{"formula": "B2AsSb", "sg": "P3m1", "case": "(11-20) surface, 3.6 Å film", "xc": "PBEsol", "EA [eV]": 4.3}